Simulation summary

orthorhombic PdS2, freestanding sheet, thickness 1 layer / r2SCAN+rVV10 / mean nearest-neighbor separation 2.165 Å / thickness between the outermost atoms 1.295 Å / unit-cell parameter a 5.404 Å / b-axis length 5.521 Å